Calculated properties

SiO2(101) (α-cristobalite, single SiOH: 4.9 nm⁻²), surface O atom (bonded to Si, and to Zr of the adsorbate; 0.3 Å below the adsorbate-free surface's top heavy atom) beside the adsorbed product of the step O-Zr(NMe2)3* → O-ZrH(NMe2)2* + MeN=CH2 (earlier: Zr(NMe2)4 binds at O-H and loses NMe2 as HNMe2), coverage = 0.61/nm2 by HSE06 ΔSCF on r²SCAN+rVV10 geometries (remark: its lab check passed, but had no case like this; the product may have lower forms) → core-level O 1s binding energy (from the vacuum level of the adsorbate-free surface, calibrated to one measured line) 536.39 eV, core-level O 1s binding-energy shift (relative to the substrate's own line) -1.57 eV
hydroxylated monoclinic HfO2(-111), with 2.3 terminal OH and 2.3 bridging OH per nm², O atom (bonded to S, and to Hf of the surface; one of 2 alike) of intact adsorbed MeSO3H, coverage 0.76 per nm² by r²SCAN ΔSCF on r²SCAN+rVV10 geometries (remark: its lab check passed, but had no case like this; at best metastable, as a reacted form is lower) → core-level O 1s binding energy (from the vacuum level of the adsorbate-free surface, calibrated to one measured line) 538.45 eV, core-level O 1s binding-energy shift (relative to the substrate's own line) 3.24 eV, initial-state part of the O 1s shift (relative to the substrate's own line) 2.03 eV, final-state (screening) part of the O 1s shift (relative to the substrate's own line) 1.21 eV
clean monoclinic ZrO2(-111) slab, surface O atom (bonded to 2 Zr, and to Si of the adsorbate; 0.2 Å above the adsorbate-free surface's top heavy atom) beside reacted SiCl4 (split into Cl3Si (on O and Zr) and Cl (on Zr)), coverage = 0.75/nm2 by HSE06 ΔSCF on r²SCAN+rVV10 geometries (remark: its lab check passed, but had no case like this; other products may be lower) → core-level O 1s binding energy (from the vacuum level of the adsorbate-free surface, calibrated to one measured line) 536.73 eV, core-level O 1s binding-energy shift (relative to the substrate's own line) 1.55 eV
clean (0001) face of Al2O3 in the alpha phase, surface O atom (bonded to 3 Al, and to In of the adsorbate; 0.2 Å below the adsorbate-free surface's top heavy atom; one of 3 alike) beside reacted InMe3 (split into CH3In (on O) and 2 × CH3 (on Al)), coverage = 0.73/nm2 by r²SCAN ΔSCF on r²SCAN+rVV10 geometries (remark: its lab check passed, but had no case like this; other products may be lower) → core-level O 1s binding energy (from the vacuum level of the adsorbate-free surface, calibrated to one measured line) 535.84 eV, core-level O 1s binding-energy shift (relative to the substrate's own line) 0.50 eV, initial-state part of the O 1s shift (relative to the substrate's own line) 0.42 eV, final-state (screening) part of the O 1s shift (relative to the substrate's own line) 0.08 eV
Si(100)-(2×1), with one OH and one H on each dimer, and every OH on the same side of the row, O atom (in CO2; bonded to C) of reacted CO2 (inserted into a surface Si-Si bond), coverage 0.85 per nm² by r²SCAN ΔSCF on r²SCAN+rVV10 geometries (remark: other products may be lower; less sure, as electrons probably drifted into a level that the hole pulls down) → core-level O 1s binding energy (from the vacuum level of the adsorbate-free surface, calibrated to one measured line) 535.97 eV
Ir(111), with a quarter layer of O in fcc hollows (2×2), surface O atom (bonded to Ir, and to S of the adsorbate; 0.8 Å above the adsorbate-free surface's top heavy atom) beside intact adsorbed SO2, coverage 0.98 per nm² by RPBE ΔSCF on r²SCAN+rVV10 geometries (remark: a bond of the surface opens) → core-level O 1s binding energy (from the Fermi level, calibrated to one measured line) 530.46 eV
Ru(0001), with a quarter layer of O in hcp hollows (2×2), O atom (bonded to C, and to Ru of the surface; one of 3 alike) of intact adsorbed tricarbonyl(1,3-cyclohexadiene)ruthenium, coverage 0.99 per nm² by RPBE ΔSCF on r²SCAN+rVV10 geometries (remark: its lab check passed, but had no case like this) → core-level O 1s binding energy (from the Fermi level, calibrated to one measured line) 531.09 eV
Mo(110), with half a layer of O in threefold hollows (2×1), O atom (in CH3O3S; bonded to S, and to 2 Mo of the surface) of reacted MeSO3H (split into CH3O3S (on Mo) and H (on O)), coverage 0.89 per nm² by RPBE ΔSCF on r²SCAN+rVV10 geometries (remark: its lab check passed, but had no case like this; other products may be lower) → core-level O 1s binding energy (from the Fermi level, calibrated to one measured line) 532.47 eV
amorphous InGaZnO4 with 6.9 OH groups/nm², O atom (in HMoO3; bonded to H and Mo; accepting an H bond from O, donating an H bond to O) of the adsorbed product of the step O-MoO2Cl* + H2O → O-MoO2(OH)* + HCl (earlier: MoO2Cl2 binds at O-H and loses Cl as HCl), coverage = 0.86/nm2 by HSE06 ΔSCF on r²SCAN+rVV10 geometries (remark: its lab check passed, but had no case like this; one small patch, and a learned potential made the glass; the surface is metastable, as it has a lower form; the product may have lower forms) → core-level O 1s binding energy (from the vacuum level of the adsorbate-free surface, calibrated to one measured line) 536.54 eV, core-level O 1s binding-energy shift (relative to the substrate's own line) 2.01 eV